Within DFT (r2SCAN), La3YSc4O12 in Pm (remark: signs depend on the cell's orientation) is found to have a piezoelectric stress coefficient (e31) of -0.02 C/m², a piezoelectric stress coefficient (e32) of -0.09 C/m², a piezoelectric stress coefficient (e33) of -0.30 C/m² and a piezoelectric stress coefficient (e35) of -0.06 C/m².
Within r2SCAN+U, trigonal BiMnSbO6 in P-31c, no. 163 is found to have a rms displacement at 298 K (O, c) of 0.087 Å and a rms displacement at 298 K (O, perpendicular to c) of 0.079 Å.
monoclinic BeSiAsP in Cc, no. 9 was studied in r2SCAN with spin–orbit coupling, where its undoped carriers of each sign (600 K) equals 2.3e+14 per cm³ and its undoped carriers of each sign (900 K) equals 3.2e+16 per cm³.
Within r2SCAN+U, monoclinic Mn3Ga2O8 in C2/m, no. 12 is found to have a nearest neighbours (Ga–O) of 1.84 Å and a nearest neighbours (Mn–O) of 1.89 Å.